amorphous HfO2 surface with an OH density of 6.7 nm⁻², reaction O-H* + HfCl4 → O-HfCl3* + HCl at a full inhibitor layer of CF3COOH (bound by CF3COOH + OH* → C2O2F3* + H2O; 4.2 per nm²), less one molecule per cell,, surface cell area 1.19 nm², p = 10 Pa by transition-state theory on ωB97M-V//r2SCAN+rVV10 (remark: not checked against measurements; from a constrained structure, not a true saddle; one patch of a glass that a learned potential made; the products lie above the transition state; with estimated vibrations) => Arrhenius activation energy E_a with the adsorbed state as initial state, T = 250 °C 0.83 eV, common logarithm of the forward reaction rate coefficient (per second, from the adsorbed state) at 250 °C 5.1, base-10 logarithm of the reactive sticking coefficient, 250 °C -4.8
amorphous SiO2 surface with an OH density of 4.1 nm⁻², reaction Mo(cht)(CO)3 → Mo(cht)(CO)2* + CO (Mo(cht)(CO)3 = tricarbonyl(cycloheptatriene)molybdenum) at a full inhibitor layer of (dimethylamino)trimethylsilane (bound by SiMe3(NMe2) + H* → SiC3H9* + C2H7N; 2.8 per nm²), less one molecule per cell,, surface cell area 1.45 nm², p = 10 Pa by transition-state theory on r2SCAN+rVV10 (remark: not checked against measurements; from a constrained structure, not a true saddle; one patch of a glass that a learned potential made; the slab has a lower form; with estimated vibrations) => Arrhenius activation energy E_a with the adsorbed state as initial state, T = 250 °C 2.00 eV, log10 A (s⁻¹), reaction from the adsorbed state, 250 °C 12.8, common logarithm of the forward reaction rate coefficient (per second, from the adsorbed state) at 250 °C -6.5, log10 of the backward rate constant (s⁻¹) at 250 °C 6.5, base-10 logarithm of the reactive sticking coefficient, 250 °C -18.2
bare W(110), reaction [C4H7O]* + Mo(NtBu)2(NMe2)2 → NMe2* + [C4H7O]Mo(NtBu)2(NMe2)* (Mo(NtBu)2(NMe2)2 = bis(tert-butylimido)bis(dimethylamido)molybdenum) at a full inhibitor layer of butanal (bound by butanal → C4H7O* + ½ H2; 4.0 per nm²), 1.48 nm² cell, gas at 10 Pa by transition-state theory on r2SCAN+rVV10 (remark: not checked against measurements; a higher saddle may lie on the way; the top may be a constrained point on the way into the layer; with estimated vibrations) => Arrhenius activation energy E_a with the adsorbed state as initial state, T = 250 °C 3.43 eV, log10 A (s⁻¹), reaction from the adsorbed state, 250 °C 9.3, common logarithm of the forward reaction rate coefficient (per second, from the adsorbed state) at 250 °C -23.8, log10 of the backward rate constant (s⁻¹) at 250 °C -1.5, lg(r_f / s⁻¹) per site, reverse reaction excluded, T = 250 °C -33.4
bare TiN(100), reaction [C4H9S]* + MoOF4 → F* + [C4H9S]MoOF3* at a full inhibitor layer of butanethiol (bound by BuSH → C4H9S* + ½ H2; 5.6 per nm²), 1.78 nm² cell, gas at 10 Pa by transition-state theory on r2SCAN+rVV10 (remark: not checked against measurements; from a constrained structure, not a true saddle; its electronic state is in doubt; the adsorbed precursor is ionized, so this holds only at about one per cell; the reference layer relaxed to a lower form; the top may be a constrained point on the way into the layer; with estimated vibrations) => Arrhenius activation energy E_a with the adsorbed state as initial state, T = 400 °C 1.25 eV, log10 A (s⁻¹), reaction from the adsorbed state, 400 °C 12.2, common logarithm of the forward reaction rate coefficient (per second, from the adsorbed state) at 400 °C 2.8, lg(r_f / s⁻¹) per site, reverse reaction excluded, T = 400 °C -4.6
amorphous Al2O3 surface with an OH density of 7.2 nm⁻², reaction O-H* + B2H6 → O-B2H5* + H2, surface cell area 1.11 nm², p = 10 Pa by transition-state theory on optB88-vdW//r2SCAN+rVV10 (remark: r2SCAN+rVV10 missed its lab check on sticking probabilities; a higher saddle may lie on the way; includes a surface proton's move; one patch of a glass that a learned potential made; other bonds change too; the slab has a lower form) => Arrhenius activation energy E_a with the adsorbed state as initial state, T = 250 °C 0.61 eV, common logarithm of the forward reaction rate coefficient (per second, from the adsorbed state) at 250 °C 5.9
NH2/NH-terminated amorphous Si3N4 (4.3 NH2/nm², 4.3 NH/nm²), reaction N-H* + Si2H6 → N-SiH3* + SiH4, surface cell area 1.16 nm², p = 10 Pa by transition-state theory on optB88-vdW//r2SCAN+rVV10 (remark: r2SCAN+rVV10 missed its lab check on sticking probabilities; a lower path may exist; its edge-sharing tetrahedra may be unusually reactive; one patch of a glass that a learned potential made; the slab has a lower form; with estimated vibrations) => Arrhenius activation energy E_a with the adsorbed state as initial state, T = 250 °C 1.33 eV, common logarithm of the forward reaction rate coefficient (per second, from the adsorbed state) at 250 °C -0.1, log10 of the backward rate constant (s⁻¹) at 250 °C -5.4, base-10 logarithm of the reactive sticking coefficient, 250 °C -11.4
Si(100)-(2×1), with one H on each dimer atom, reaction Si-H* + Hf(NEtMe)4 → Si-Hf(NEtMe)3* + HNEtMe (Hf(NEtMe)4 = tetrakis(ethylmethylamido)hafnium), 1.18 nm² cell, gas at 10 Pa by transition-state theory on HSE06-D3(BJ)//r2SCAN+rVV10 (remark: r2SCAN+rVV10 missed its lab check on sticking probabilities; crowded by its periodic images) => Arrhenius activation energy E_a with the adsorbed state as initial state, T = 250 °C 0.55 eV, common logarithm of the forward reaction rate coefficient (per second, from the adsorbed state) at 250 °C 7.5, base-10 logarithm of the reactive sticking coefficient, 250 °C -4.0
bare (0001) face of ruthenium, reaction CoCp2 → C10H9Co* + H* (by C-H scission; CoCp2 = bis(cyclopentadienyl)cobalt), surface cell area 1.01 nm², p = 10 Pa by transition-state theory on optB88-vdW//r2SCAN+rVV10 (remark: r2SCAN+rVV10 missed its lab check on sticking probabilities) => Arrhenius activation energy E_a with the adsorbed state as initial state, T = 250 °C 0.18 eV, common logarithm of the forward reaction rate coefficient (per second, from the adsorbed state) at 250 °C 10.4, log10 of the backward rate constant (s⁻¹) at 250 °C 5.6, base-10 logarithm of the reactive sticking coefficient, 250 °C 0.0
bare (111) face of copper, reaction RuCp2 → C10H9Ru* + H* (by C-H scission; RuCp2 = bis(cyclopentadienyl)ruthenium) at a full inhibitor layer of ethanol (bound by EtOH → C2H5O* + ½ H2; 4.7 per nm²), surface cell area 1.48 nm², p = 10 Pa by transition-state theory on r2SCAN+rVV10 (remark: not checked against measurements; an unconfirmed saddle; the inhibitors move aside, over an unknown barrier; with estimated vibrations) => Arrhenius activation energy E_a with the adsorbed state as initial state, T = 250 °C 1.50 eV, log10 A (s⁻¹), reaction from the adsorbed state, 250 °C 12.7, common logarithm of the forward reaction rate coefficient (per second, from the adsorbed state) at 250 °C -1.8, log10 of the backward rate constant (s⁻¹) at 250 °C 6.3, base-10 logarithm of the reactive sticking coefficient, 250 °C -13.9
bare Pt(111), reaction Hf(NMe2)4 → C8H23HfN4* + H* (by C-H scission; Hf(NMe2)4 = tetrakis(dimethylamido)hafnium) at a full inhibitor layer of acetylacetone (enol) (bound by Hacac → C5H7O2* + ½ H2; 2.4 per nm²), less one molecule per cell,, 1.67 nm² cell, gas at 10 Pa by transition-state theory on rev-vdW-DF2//r2SCAN+rVV10 (remark: not checked against measurements; with estimated vibrations) => Arrhenius activation energy E_a with the adsorbed state as initial state, T = 250 °C 0.26 eV, common logarithm of the forward reaction rate coefficient (per second, from the adsorbed state) at 250 °C 6.7, log10 of the backward rate constant (s⁻¹) at 250 °C 7.0, base-10 logarithm of the reactive sticking coefficient, 250 °C -3.5
bare (110) face of molybdenum, reaction MoO2(acac)2 → MoO(acac)2* + O* (MoO2(acac)2 = bis(acetylacetonato)dioxomolybdenum) at a full inhibitor layer of aniline (bound by aniline → C6H6N* + ½ H2; 2.6 per nm²), surface cell area 1.54 nm², p = 10 Pa by transition-state theory on r2SCAN+rVV10 (remark: not checked against measurements; from a constrained structure, not a true saddle; with estimated vibrations) => Arrhenius activation energy E_a with the adsorbed state as initial state, T = 250 °C 0.73 eV, log10 A (s⁻¹), reaction from the adsorbed state, 250 °C 9.4, common logarithm of the forward reaction rate coefficient (per second, from the adsorbed state) at 250 °C 2.5, log10 of the backward rate constant (s⁻¹) at 250 °C -0.6, lg(r_f / s⁻¹) per site, reverse reaction excluded, T = 250 °C -1.7
amorphous TiO2 surface with an OH density of 4.1 nm⁻², reaction Ru(tmm)(CO)3 → Ru(tmm)(CO)2* + CO (Ru(tmm)(CO)3 = tricarbonyl(trimethylenemethane)ruthenium) at a full inhibitor layer of acetylacetone (enol) (bound by Hacac + OH* → C5H7O2* + H2O; 2.0 per nm²), less one molecule per cell,, surface cell area 1.46 nm², p = 10 Pa by transition-state theory on rev-vdW-DF2//r2SCAN+rVV10 (remark: not checked against measurements; from a constrained structure, not a true saddle; one patch of a glass that a learned potential made; with estimated vibrations) => Arrhenius activation energy E_a with the adsorbed state as initial state, T = 250 °C 1.75 eV, common logarithm of the forward reaction rate coefficient (per second, from the adsorbed state) at 250 °C -4.1, log10 of the backward rate constant (s⁻¹) at 250 °C 6.8, base-10 logarithm of the reactive sticking coefficient, 250 °C -16.8